- H₃O⁺-assisted cleavage of the Zr–O bond by HF in water for the ZrF₃-OZr(OH)₃ cluster model of ZrO₂, 3 extra explicit H2O, [preassociated etchant] = 1 M, via initial coordination of the entering group to the metal: r2SCAN-D4/SMD//B3LYP-D4 (remark: this method missed its lab check; the change with temperature is unreliable; the metal has fewer neighbors than in many solids, so may react far more easily than its film; the metal may hold too few waters; ωB97M-V's barriers on metals are below measured ones; forms with a further bridge, which can be much lower, were left out) log10 of the Eyring rate per bond in s⁻¹ (80 °C, 1 mol/L of preassociated etchant) 7.1
- α-Al2O3 (R-3c), N on O's site next to interstitial Cu, charge -1, spin 1/2, about C1 symmetry, nucleus: Cu with 1 N at 1.93 Å, 3 O at 2.01 to 2.29 Å and 2 Al at 2.12 to 2.25 Å, part of the defect, 2.12 Å from the atom with the most spin: DD-PBE0 on HSE06 geometries (remark: not checked against measurements; this charge is never the stable one) quadrupole coupling eQVzz/h of ⁶³Cu 57.8 MHz
- freestanding (110)-oriented rutile TiO₂ (P42/mnm) film 4 cation layers thick, 2×1 supercell (38 Å²), on top and bottom faces alike 1 sets each of 3 O replaced by 2 N: r2SCAN+rVV10 (remark: not checked against measurements) surface energy (mean of both faces, relative to the crystal and free NH3 and H2O at 0 K) 2.9 J/m2, energy change from the bare film (per 3 O replaced by 2 N, taking up NH3 and giving off H2O, negative if favorable) 4.958 eV, magnitude of the difference between its faces' vacuum levels 0.00 eV, change in ionisation energy from the bare film (from the bulk band edge, mean of both faces) -0.91 eV
- first transition state in the aqueous cleavage of the Si-H bond of Si(SiH3)F2-H (a cluster model of silicon) by NH2O⁻, 3 further explicit waters, etchant at 1 mol/L, associative path; at this point: Si-O forms and H transfer: ωB97M-V/SMD//B3LYP-D4 Si-H Wiberg bond order (bond to the leaving group) 0.85, intrinsic atomic orbital charge on the central Si 1.32 e, intrinsic atomic orbital charge on the leaving H -0.21 e, Si-O Wiberg bond order (forming bond) 0.10
- gaseous AlH2, name: aluminium dihydride: binary-encounter-Bethe (BEB) theory on G0W0 levels//ωB97X-D3(BJ) (remark: not checked against measurements) total electron-impact ionization cross section at 70 eV 4.64 Å², total electron-impact ionization cross section at 100 eV 4.12 Å², total electron-impact ionization cross section at 200 eV 2.88 Å², total electron-impact ionization cross section at 500 eV 1.53 Å², total electron-impact ionization cross section at 1000 eV 0.893 Å²
- amorphous mixed oxide of indium, gallium and zinc in the atomic proportions 1:3:6, Zn atom (bonded to 4 O at 1.92 to 2.16 Å), defect-free, melt-quenched sample 5: HSE06 on r2SCAN geometries (remark: such values missed their lab check; a learned potential made the glass) quadrupole coupling C_Q of ⁶⁷Zn 32.2 MHz
- first-order saddle point on the gas-phase ligand-exchange pathway from SiCl(CH₃)₃ + GeH₄ to SiHCl(CH₃)₂ + GeH₃CH₃, on the singlet surface: ωB97X-D3(BJ) Ge-C distance (forming bond) 2.18 Å, Ge-C Mayer bond order (forming bond) 0.53
- NiSi (Pnma), tungsten atoms randomly occupying nickel lattice sites, Ni-site fraction 6%, overall site fraction 3.1/100: PBEsol typical distance from W to the nearest W 4.18 Å, typical distance from W to the nearest Ni 2.68 Å, typical distance from W to the nearest Si 2.39 Å, typical distance from Ni to the nearest Ni 2.64 Å, typical distance from Ni to the nearest Si 2.27 Å, typical distance from Si to the nearest Si 2.63 Å
- a-InGaZnO₄ functionalized with OH at 6.9 groups/nm², Si atom (in C8H23N2Si; bonded to 2 H and 2 N, and to O of the surface) of reacted SiH2(NEt2)2 (turned into C8H23N2Si (with H from the slab, on Ga and O)), at a coverage of 0.43/nm²: r2SCAN ΔSCF on r2SCAN+rVV10 geometries (remark: its lab check passed, but had no case like this; one small patch, and a learned potential made the glass; the surface is metastable, as it has a lower form; other products may be lower) core-level Si 2p3/2 binding energy (from the vacuum level of the adsorbate-free surface, calibrated to one measured line) 106.11 eV
- C segregant at the O-terminated Ir(111)/SiO₂(0001) coincidence interface (SiO₂ as α-quartz), 0.83 nm² of interface per solute atom, surface cell ratio 13:4, relative rotation 13.9°, residual SiO₂ strain -0.4% / -0.4%: RPBE (remark: not checked against measurements; an idealized interface, with no sites tried inside the SiO2; the partner has distorted; may depend strongly on the coverage) segregation energy from an interstitial site in bulk Ir (negative if bound) (most stable site) -2.72 eV
- AlN, defect pair of a Zr substitutional on Al and a N vacancy defect (Zr_Al–Vac_N), charge 0, spin 1, about Cs symmetry, nucleus: Al with 3 N at 1.90 to 1.92 Å, 2.93 Å from the atom with the most spin, mean of 2 alike: HSE06 (remark: the isotropic part lacks core polarization) principal ²⁷Al hyperfine value (smallest in size) 73.3 MHz, principal ²⁷Al hyperfine value (middle in size) 74.9 MHz, principal ²⁷Al hyperfine value (largest in size) 97.1 MHz
- film of HfO₂ on SiO₂-covered Si(001), O atom (bonded to 3 Hf at 1.97 to 2.08 Å; 3.0 Å from the defect's centre; 0.6 Å into the amorphous HfO2 from the SiO2/HfO2 interface nearest the channel's upper face) at an O vacancy (charge +2; 1.6 Å into the amorphous HfO2 from the SiO2/HfO2 interface nearest the channel's upper face) in a stack: r2SCAN ΔSCF on HSE06 geometries (remark: atoms' shifts narrowly missed their lab check; one small model of the interface; includes a wider rearrangement of the stack; atoms move off their sites; the defect has rebonded away from its first site; a final state kept from drawing electrons into an empty level; includes this model's interface dipole; not converged with the cell's size) core-level O 1s binding-energy shift (relative to the mean line inside the amorphous SiO2 on the channel's upper face without the defect) -0.86 eV
- the gas-phase dissociative electron attachment e⁻ + ScCl2(NMe2) → ScCl2 + NMe2⁻: ωB97M-V//ωB97X-D3(BJ) (remark: not checked against measurements; unsure, as CCSD(T) disagrees) thermochemical threshold energy at 0 K 3.35 eV
- bulk crystalline LiF (Fm-3m), etch reaction LiF(s) + en(g) → LiF(en)(g) (en = ethylenediamine): rev-vdW-DF2//r2SCAN+rVV10 (remark: only r2SCAN+rVV10 has a lab check's verdict) overall reaction energy per atom removed 1.44 eV
- single Co atom adsorbed on Rh(111) at a biaxial strain of −1.5%: r2SCAN+rVV10 (remark: this method missed its lab check on metal adatoms; the slab's magnetism may be an artefact) adsorption energy from the free atom (negative if bound) -3.789 eV
- OH/H-terminated Ge(100)-(2×1) (one of each per dimer, all OH on the same side of the dimer row), band of the Ge-O stretch of OH bonded to Ge (3 modes per cell) at the reacting site before the step O-H* + MoO2Cl2 → O-MoO2Cl* + HCl, A_cell = 1.3 nm²: rev-vdW-DF2 harmonic wavenumber (intensity-weighted mean) 615 cm-1
- amorphous mixed oxide of indium, gallium and zinc in the atomic proportions 3:1:2, O atom (bonded to 1 In and 2 Ga; 3.95 Å from the defect) at an O vacancy holding one H (charge -1; as H on metal; the missing O was bonded to 1 In and 2 Zn; nearest metals Zn at 1.8 Å, Zn at 2.0 Å, In at 2.1 Å, In at 3.3 Å and Ga at 3.4 Å): HSE06 on r2SCAN geometries (remark: such values missed their lab check; a learned potential made the glass; it may ionize in a larger cell; metals trap two of the electrons, and in HSE06 such forms are almost never as stable as charge +1) quadrupole coupling C_Q of ¹⁷O 5.20 MHz
- Ag-doped (202̄1)[12̄10] symmetric tilt GB in hcp Ru, 1 solute atom per 0.72 nm²: RPBE (remark: only its sign in r2SCAN was checked against measurements) Rice-Wang change in the work of separation per solute atom (negative if embrittling) (solute at its most stable site on either fracture surface) -1.34 eV
- gaseous BH3(CO), name: carbonyltrihydridoboron: binary-encounter-Bethe (BEB) theory on G0W0 levels//ωB97X-D3(BJ) (remark: not checked against measurements) electron-impact ionization rate coefficient (Maxwellian electrons, kT = 2 eV) 6.8e-17 m³/s, electron-impact ionization rate coefficient (Maxwellian electrons, kT = 3 eV) 7.6e-16 m³/s, electron-impact ionization rate coefficient (Maxwellian electrons, kT = 5 eV) 6.2e-15 m³/s, electron-impact ionization rate coefficient (Maxwellian electrons, kT = 10 eV) 3.7e-14 m³/s
- a shorted capacitor of monoclinic (P21/c) Hf0.5Zr0.5O2 (001) between N-ended TiN(111) electrodes, 8 cation planes thick, ordered alloy, clamped to the polar phase's lattice, twofold axis a along the polar phase's long axis, rock-salt TiN strained to fit the film, abrupt single-domain model: RPBE on r2SCAN+rVV10 geometries (remark: not checked against measurements; an electrode reconstructed) out-of-plane electric field in the film (magnitude) 0.6 MV/cm
- amorphous mixed oxide of indium, gallium and zinc in the atomic proportions 3:2:1, metal atom (of those within 4 Å) whose 1s level changes most at an O vacancy (charge +2): LAK ΔSCF on r2SCAN geometries (remark: not checked against measurements; a learned potential made the glass; some sites include a lasting rearrangement of the glass) scatter (1σ) of the core-level Ga 2p binding-energy shift (over 9 sites where that is Ga) 0.51 eV
- ZrN (100) surface, bare before adsorption, with 9.5 × 10¹⁴ H atoms/cm² adsorbed, removal of one surface atom as NH3(g), A = 0.84 nm² per surface cell: RPBE//r2SCAN+rVV10 (remark: not checked against measurements; an upper bound) removal energy (at the easiest site found, with any ligands taken from the surface) 1.76 eV
- amorphous In-Ga oxide (In:Ga = 1:2), O atom (bonded to 1 In and 3 Ga; 2.74 Å from the defect) at an O vacancy holding one H (charge +1; as H on metal; the missing O was bonded to 2 In and 1 Ga; nearest metals Ga at 1.9 Å, In at 2.7 Å, Ga at 3.0 Å, Ga at 3.2 Å and In at 3.2 Å): LAK on r2SCAN geometries (remark: such values missed their lab check; a learned potential made the glass) quadrupole coupling C_Q of ¹⁷O 2.31 MHz
- m-HfO₂, defect pair of a Si substitutional on Hf and a Ti substitutional on Hf (Si_Hf–Ti_Hf), charge -1, C1 symmetry, local vibrational mode: the 2nd highest of 3, mainly a stretch of O-Si: r2SCAN (remark: its lab check passed, but had no case like this) harmonic wavenumber 878 cm-1, harmonic wavenumber (³⁰Si in place of ²⁸Si at the defect's Si) 873 cm-1, harmonic wavenumber (¹⁸O in place of ¹⁶O at an O 1.65 Å from the defect's Si) 847 cm-1